transition-state theory on rev-vdW-DF2//r2SCAN+rVV10 predicts that the reaction HfCl4 → HfCl3* + Cl* at a full inhibitor layer of 1,2-ethanedithiol (bound by ethanedithiol → C2H5S2* + ½ H2; 6.1 per nm²), less one molecule per cell, on clean Cu(111) (A = 1.48 nm², P = 10 Pa) (remark: not checked against measurements; a surface atom is drawn up, over an unknown barrier; an unconfirmed saddle; the reference layer relaxed to a lower form; with estimated vibrations) has a log10 k<sub>fwd</sub> (k<sub>fwd</sub> in s⁻¹, adsorbed reactant) at 250 °C of -5.5.